Simulation summary

DFT (r2SCAN) run on Ba2Ge4La2O13 [C2/c, No. 15] finished: mean net atomic charge of Ba from Bader analysis = 1.66 e, mean net atomic charge of La from Bader analysis = 2.23 e, mean net atomic charge of Ge from Bader analysis = 2.42 e, mean net atomic charge of O from Bader analysis = -1.34 e
DFT (r2SCAN) run on Rh2IrAl [I4/mmm] finished: mean net atomic charge of Rh from Bader analysis = -0.55 e, mean net atomic charge of Ir from Bader analysis = -0.99 e, mean net atomic charge of Al from Bader analysis = 2.10 e